Simulation summary

Compound; Space group; Functional; Result
Cu(O2)(SeO3); P212121, #19; r2SCAN shifted to the HSE06 gap; "real part of the refractive index for E ∥ a at 589 nm 2.07; RI at 589 nm (along b) 2.92; refractive index for 589 nm light polarised parallel to the c-axis 2.38"
NaBiWTeO8; I-4, #82; r2SCAN shifted to the HSE06 gap with spin–orbit coupling; "ordinary refractive index at 589 nm 2.20; refractive index for 589 nm light polarised parallel to the c-axis 2.18"
C8H12N6O3; P-1, #2; r2SCAN+rVV10 shifted to the HSE06 gap; "refractive index at 589 nm for light polarized at 37° to a 1.61; refractive index n at 28° from [010] (λ = 589 nm) 1.77; refractive index (589 nm, 48° from c) 1.85"
LiErW2O8; P2/c; r2SCAN shifted to the HSE06 gap; "RI at 589 nm (along b) 2.08; 589 nm index of refraction with vibration direction approximately normal to (100) 2.12; refractive index (589 nm, 9° from c) 2.19"